DFT results

rev-vdW-DF2 run on AuInTi6 (Pm-3, No. 200), P = 1.5 GPa finished: V/N = 16.8 Å3/atom
DFT (PBEsol) run on Ag3Al3Co2 (P4/mmm, No. 123) finished: V/N = 14.0 Å3/atom